orthorhombic GeAsSe in No. 52, Fe in an interstitial position | r²SCAN+rVV10 (remark: this charge state isn't settled) | r_min(Fe–Se), charge state q = +2: 2.48 angstrom | r_min(Fe–Se), charge state q = +1: 2.44 angstrom | r_min(Fe–Ge), charge state q = 0: 2.30 angstrom | r_min(Fe–Ge), charge state q = -1: 2.26 angstrom | r_min(Fe–Ge), charge state q = -3: 2.27 angstrom
cadmoselite (CdSe), Fe-on-Cd substitution | DD-RSH-CAM | r_min(Fe–Se), charge state q = +1: 2.46 angstrom | iron displacement from the lattice site in the +1 charge state: 0.01 angstrom | r_min(Fe–Se), charge state q = 0: 2.54 angstrom | iron displacement from the lattice site in the 0 charge state: 0.02 angstrom
Fe_Mo in free-standing monolayer 2H-MoSe₂ | HSE06 (remark: such sites, shapes and spins missed their lab check) | separation between the Fe atom and its closest neighbour, Se, for q = +2: 2.45 angstrom | Bader (QTAIM) charge of the Fe atom, q = +2: 0.75 e | separation between the Fe atom and its closest neighbour, Se, for q = +1: 2.46 angstrom | Bader (QTAIM) charge of the Fe atom, q = +1: 0.90 e | separation between the Fe atom and its closest neighbour, Se, for q = -1: 2.55 angstrom | Bader (QTAIM) charge of the Fe atom, q = -1: 1.05 e